Calculated properties

With LAK on r2SCAN geometries, we obtain for Zn-site-doped ZnO (P63mc, [Ce]/([Ce]+[Zn]) = 2.78%, N_Ce = 1.2×10²¹ cm⁻³) (periodic neutral dopants, r2SCAN lattice of the undoped material, dopant site symmetry m, SOC not included) (remark: not checked against measurements; another form is close in energy, and other methods may prefer it) a share of the conduction band edge on Ce of 1.7 % and a spin splitting of the conduction band edge (minority minus majority) of 0.012 eV.